Q: What does DFT (r2SCAN) give for scandium trialuminide (Pm$\bar{3}$m, no. 221) (AuCu₃-type structure, shear strain on (110) in [1$\bar{1}$0], with all other stresses allowed to relax)?
A: The length of the most stretched Al–Sc bond at 0% shear strain is 2.887 angstrom, the length of the most stretched Al–Sc bond at 1.4% shear strain is 2.897 angstrom, the length of the most stretched Al–Sc bond at 3.5% shear strain is 2.914 angstrom, the length of the most stretched Al–Sc bond at 7% shear strain is 2.943 angstrom, the length of the most stretched Al–Sc bond at 10.5% shear strain is 2.974 angstrom and the length of the most stretched Al–Sc bond at 14% shear strain is 3.008 angstrom.